Calculated properties

Ca2LaSbO6 (space group P21/c), (001) surface, 12.3 Å film | r2SCAN+D4 (remark: doubtful: the cells may differ in a second way, such as a distortion that only some of them made, so their differences needn't come from the stated change) | ionization potential (IP) 4.43 eV
(0 1 0) Cs<sub>2</sub>CaClI<sub>3</sub> surface (space group Immm, orthorhombic), film thickness 15.1 Å | HSEsol | ionization potential (IP) 6.16 eV
(0 1 0) Pb<sub>2</sub>Cd<sub>2</sub>S<sub>3</sub>Te surface (space group Cm, monoclinic), film thickness 4.1 Å | PBEsol | ionization potential (IP) 5.28 eV
BaCo2F6 (space group P-31m), (11-20) surface, 8.0 Å film | HISS | ionization potential (IP) 8.05 eV
Pb<sub>4</sub>CdTe<sub>5</sub>, slab cut parallel to the (100) plane, approximately 8 Å thick, {322} in cubic notation, with sulfur replacing the outermost tellurium | PBEsol | ionization potential (IP) 4.59 eV
(0 0 1) BeTlCl<sub>3</sub> surface (space group C2/m, monoclinic), film thickness 10.5 Å | r2SCAN | ionization potential (IP) 7.26 eV
(0 0 1) yttrium scandate surface (space group Pnma, orthorhombic), film thickness 5.4 Å | TM | ionization potential (IP) 5.78 eV
(1 0 0) BaMgBi<sub>2</sub> surface (space group P4/nmm, tetragonal), film thickness 4.7 Å | r2SCAN | ionization potential (IP) 3.23 eV
(0 1 0) Rh2O3(II)-type gallium oxide surface, film thickness 7.5 Å | LDA | ionization potential (IP) 6.89 eV
TaIrO4 (space group C2/m), (100) surface, 5.9 Å film | HSE06 | ionization potential (IP) 7.48 eV
alpha-V2O5 (space group Pmmn), (100) surface, 5.3 Å film | PBEsol | ionization potential (IP) 8.29 eV
Rb2CaCl2I2 (space group I4/mmm), (100) surface, 13.3 Å film | PBEsol | ionization potential (IP) 5.46 eV